Calculations on Cu4Hg2Ge2Te3S5 (Pm) with DFT-PBEsol yield a ΔE_mix vs. Pmn21 Cu2HgGeS4 and Pmn21 Cu2HgGeTe4 of 38.80 meV atom⁻¹.